Computed values

BaZn$_{2}$As$_{2}$ (barium zinc arsenide), (101) slab, ~12 Å thick, indexed on the ordered crystal's axes, outermost As replaced by Bi / HSE06 hybrid DFT / calculated band gap E$_{g}$: 0.00 eV